RPA@r2SCAN gives BaSr₃Ni₂H₈ (space group Amm2, no. 38) an enthalpy of mixing ΔH_mix from the I4/mmm end members Sr₂NiH₄ and Ba₂NiH₄ of 13.37 meV atom⁻¹.